Computed values

## a-In-Zn-O (cation ratio In:Zn = 2:1), O atom (bonded to 2 In and 2 Zn; 3.06 Å from the defect) at an O vacancy holding one H (charge +1; as H on metal; the missing O was bonded to 3 In; nearest metals In at 2.0 Å, In at 2.3 Å, In at 3.4 Å, In at 3.6 Å and In at 3.8 Å)
r²SCAN results
remark: such values missed their lab check; a learned potential made the glass
¹⁷O C_Q: 3.78 MHz
electric-field-gradient (EFG) asymmetry η: 0.75

## a-In-Zn-O (cation ratio In:Zn = 5:1), O atom (bonded to 4 In; 1.97 Å from the defect) at an O vacancy holding one H (charge +1; as H on metal; the missing O was bonded to 3 In and 1 Zn; nearest metals In at 1.8 Å, In at 2.0 Å, Zn at 2.2 Å, In at 2.4 Å and In at 3.4 Å)
LAK on r²SCAN geometries results
remark: such values missed their lab check; a learned potential made the glass; includes a lasting rearrangement of the glass
¹⁷O C_Q: 2.40 MHz

## amorphous Ga-Zn oxide (Ga:Zn = 2:1), O atom (neighbours Ga at 1.76 Å (which has 4 O), Ga at 1.77 Å (4 O); 3.58 Å from the defect) at an O vacancy (charge +2; the missing O was bonded to 3 Ga and 1 Zn; nearest metals Ga at 2.4 Å, Ga at 2.4 Å, Ga at 2.5 Å, Zn at 2.7 Å and Zn at 3.0 Å)
r²SCAN results
remark: such values missed their lab check; a learned potential made the glass; includes a lasting rearrangement of the glass
¹⁷O C_Q: 4.80 MHz
electric-field-gradient (EFG) asymmetry η: 0.86

## amorphous In-Ga-Zn oxide (In:Ga:Zn = 3:1:2), O atom (bonded to 2 In and 1 Zn; to 3 In and 1 Zn without the defect; 1.53 Å from the defect) at interstitial H (charge +1; as a hydroxyl; nearest metals Ga at 2.3 Å, In at 2.7 Å, In at 2.7 Å, In at 2.9 Å and In at 2.9 Å)
LAK on r²SCAN geometries results
remark: such values missed their lab check; a learned potential made the glass; includes a lasting rearrangement of the glass
¹⁷O C_Q: 2.60 MHz

## amorphous Ga-Zn oxide (Ga:Zn = 1:2), O atom (bonded to 2 Ga and 2 Zn; 3.75 Å from the defect) at an O vacancy (charge +2; the missing O was bonded to 4 Zn; nearest metals Zn at 2.4 Å, Zn at 2.5 Å, Zn at 2.7 Å, Zn at 2.8 Å and Zn at 3.2 Å)
r²SCAN results
remark: such values missed their lab check; a learned potential made the glass
¹⁷O C_Q: 3.61 MHz
electric-field-gradient (EFG) asymmetry η: 0.73

## amorphous 1:3:2 indium-gallium-zinc oxide, O atom (bonded to 1 In and 3 Ga at 1.88 to 2.39 Å), pristine, quenched model 8
r²SCAN with semicore states results
remark: such values missed their lab check; a learned potential made the glass
¹⁷O C_Q: 3.13 MHz

## amorphous phase of InGaZnO4 (3 K/ps quench), O atom (bonded to 2 In and 1 Ga; 2.71 Å from the defect) at an O vacancy with one H 3.6 Å away (charge -1; as H on metal; the missing O was bonded to 2 In and 1 Zn; the metals nearest to the vacant site are Zn at 1.4 Å, Ga at 1.5 Å, In at 2.4 Å, Zn at 2.9 Å and Zn at 3.5 Å)
r²SCAN results
remark: such values missed their lab check; a learned potential made the glass; metals trap two of the electrons, and in HSE06 such forms are almost never as stable as charge +1
¹⁷O C_Q: 5.85 MHz
electric-field-gradient (EFG) asymmetry η: 0.30

## amorphous 3:2:1 indium-gallium-zinc oxide, O atom (bonded to 2 In and 2 Zn at 2.05 to 2.22 Å), pristine, quenched model 5
LAK on r²SCAN geometries results
remark: such values missed their lab check; a learned potential made the glass
¹⁷O C_Q: 2.46 MHz